* reaction [Nb(SO₄)(OH)₃(H₂O)₂] + HSO₄⁻ + H⁺ ⇌ [NbO(HSO₄)(SO₄)(H₂O)₃] + H₂O in aqueous solution, ligand, in any protonation state: sulfate: ωB97M-V/SMD//B3LYP-D4 with 12 explicit outer waters plus a DLPNO-CCSD(T) correction found without them (remark: not checked against measurements, and ωB97M-V/SMD's mean absolute error on binding constants is 2.5 log units) log10 of the equilibrium constant at 25 °C 1.9
* the aqueous equilibrium [Sb(OH)6]⁻ + C6H8O7 ⇌ [Sb(C6H5O7)(OH)3]⁻ + 3 H2O, ligand, in any protonation state: citrate: r2SCAN-D4/SMD//B3LYP-D4 with no outer waters (remark: not checked against measurements, and ωB97M-V/SMD's mean absolute error on binding constants is 9.3 log units) log10 of the equilibrium constant at 25 °C 11.3
* the aqueous equilibrium [AsO2(H3SiO4)(OH)]⁻ + H4SiO4 ⇌ [AsO2(H3SiO4)2]⁻ + H2O, ligand, in any protonation state: silicate: ωB97M-V/C-PCM//B3LYP-D4 with no outer waters (remark: not checked against measurements, and ωB97M-V/SMD's mean absolute error on binding constants is 9.3 log units) log10 of the equilibrium constant at 25 °C 0.5
* the aqueous equilibrium [WO4]²⁻ + C2H5NO2 ⇌ [WO3(C2H3NO2)]²⁻ + H2O, ligand, in any protonation state: acetohydroxamate: DLPNO-CCSD(T)/CBS//B3LYP-D4 plus ωB97M-V/SMD solvation with no outer waters (remark: not checked against measurements, and ωB97M-V/SMD's mean absolute error on binding constants is 9.3 log units) log10 of the equilibrium constant at 25 °C 4.5
* addition of H₄SiO₄ to [WO₃(H₃SiO₄)]⁻ in water to give [WO₂(H₃SiO₄)₂(OH)]⁻, ligand, in any protonation state: silicate: r2SCAN-D4/SMD//B3LYP-D4 with no outer waters (remark: not checked against measurements, and ωB97M-V/SMD's mean absolute error on binding constants is 9.3 log units) log10 of the equilibrium constant at 25 °C 0.3
* reaction [Pt(OH)₄(H₂O)₂] + C₆H₅N₃ ⇌ [Pt(C₆H₅N₃)(OH)₄(H₂O)] + H₂O in aqueous solution, ligand, in any protonation state: benzotriazole: ωB97M-V/C-PCM//B3LYP-D4 with no outer waters (remark: not checked against measurements, and ωB97M-V/SMD's mean absolute error on binding constants is 9.3 log units) log10 of the equilibrium constant at 25 °C 7.5
* reaction [Mo(OH)₄(H₂O)₂] + C₂H₄O₂ ⇌ [Mo(C₂H₃O₂)(OH)₃(H₂O)₂] + H₂O in aqueous solution, ligand, in any protonation state: acetate: ωB97M-V/C-PCM//B3LYP-D4 with no outer waters (remark: not checked against measurements, and ωB97M-V/SMD's mean absolute error on binding constants is 9.3 log units) log10 of the equilibrium constant at 25 °C 6.0
* reaction [Ge(OH)₅]⁻(aq) + C₂H₅NO₂(aq) ⇌ [Ge(C₂H₃NO₂)(OH)₃]⁻(aq) + 2 H₂O, ligand, in any protonation state: acetohydroxamate: ωB97M-V/SMD//B3LYP-D4 with no outer waters (remark: not checked against measurements, and ωB97M-V/SMD's mean absolute error on binding constants is 9.3 log units) log10 of the equilibrium constant at 25 °C 6.4, standard Gibbs energy of reaction at 25 °C -36.4 kJ/mol